## a free-standing (001) film of 6 cation layers cut from monoclinic (P21/c) Hf0.5Zr0.5O2, Hf and Zr in alternate planes, 2×1 cell, bare, doped with 1 Si for Hf per 53 Å² cell, dopants in the middle layers
r²SCAN on r²SCAN+rVV10 geometries results
remark: not checked against measurements
Si solution energy E_sol (α-cristobalite as source, monoclinic HfO2 as by-product): 1.230 eV per Si